DFT results

a-Sb0.57Se0.3Ge0.13
functional: r2SCAN+rVV10
remark: a learned potential made the glass; this method failed its lab check; its conductivities tend to be low
Allen-Feldman thermal conductivity (100 K): 0.151 W/(m K)
Allen-Feldman thermal conductivity (150 K): 0.158 W/(m K)
Allen-Feldman thermal conductivity (200 K): 0.161 W/(m K)
Allen-Feldman thermal conductivity (250 K): 0.162 W/(m K)
Allen-Feldman thermal conductivity (400 K): 0.163 W/(m K)
Allen-Feldman thermal conductivity (500 K): 0.164 W/(m K)

amorphous aluminum barium oxynitride (Al0.89Ba0.11O0.678N0.511)
functional: r2SCAN+rVV10
remark: a learned potential made the glass; this method failed its lab check; its conductivities tend to be low
Allen-Feldman thermal conductivity (600 K): 1.41 W/(m K)

amorphous Hf63Al37 oxide
functional: r2SCAN+rVV10
remark: a learned potential made the glass; this method failed its lab check; its conductivities tend to be low
Allen-Feldman thermal conductivity (600 K): 1.06 W/(m K)

a-SiNH (atomic ratio Si:N:H = 83:7:10, ρ = 2.344 g/cm³)
functional: r2SCAN+rVV10
remark: a learned potential made the glass; this method failed its lab check; its conductivities tend to be low
Allen-Feldman thermal conductivity (600 K): 0.751 W/(m K)

a-SiH (atomic ratio Si:H = 92.9:7.1, ρ = 2.4 g/cm³)
functional: r2SCAN+rVV10
remark: a learned potential made the glass; this method failed its lab check; its conductivities tend to be low
Allen-Feldman thermal conductivity (600 K): 0.783 W/(m K)

a-Se0.53Ge0.28Ga0.19
functional: r2SCAN+rVV10
remark: a learned potential made the glass; this method failed its lab check; its conductivities tend to be low
Allen-Feldman thermal conductivity (100 K): 0.191 W/(m K)
Allen-Feldman thermal conductivity (150 K): 0.208 W/(m K)
Allen-Feldman thermal conductivity (200 K): 0.216 W/(m K)
Allen-Feldman thermal conductivity (250 K): 0.219 W/(m K)
Allen-Feldman thermal conductivity (400 K): 0.224 W/(m K)
Allen-Feldman thermal conductivity (500 K): 0.225 W/(m K)

amorphous Sn57Ga33Zn10 oxide
functional: r2SCAN+rVV10
remark: a learned potential made the glass; this method failed its lab check; its conductivities tend to be low
Allen-Feldman thermal conductivity (600 K): 0.978 W/(m K)

a-Sb0.36Ge0.28S0.19Te0.17
functional: r2SCAN+rVV10
remark: a learned potential made the glass; this method failed its lab check; its conductivities tend to be low
Allen-Feldman thermal conductivity (100 K): 0.151 W/(m K)
Allen-Feldman thermal conductivity (150 K): 0.158 W/(m K)
Allen-Feldman thermal conductivity (200 K): 0.162 W/(m K)
Allen-Feldman thermal conductivity (250 K): 0.163 W/(m K)
Allen-Feldman thermal conductivity (400 K): 0.165 W/(m K)
Allen-Feldman thermal conductivity (500 K): 0.165 W/(m K)